First-principles data

formula & system & method & remark & S–S distance between the attacked center and the leaving atom [angstrom] & distance between the attacked S and the O of the molecule [angstrom] & separation of the migrating hydrogen from the molecule-derived oxygen [angstrom] & distance d(S–H) between the leaving and transferred atoms [angstrom] \\
\hline
amorphous GeS2 & reaction S-S + CH3OH → S-OCH3 + H-S of one molecule with one S-S bond, at one 2.06 Å bond picked for a low transition state, with the attacked S bonded to 1 S and 1 Ge, and the leaving S to 1 S and 1 Ge at an angle of 93° to the bond, with the molecule beside it, before it reacts & r²SCAN+rVV10 & a learned potential made the glass & 2.06 & 2.98 & 0.97 & 4.72 \\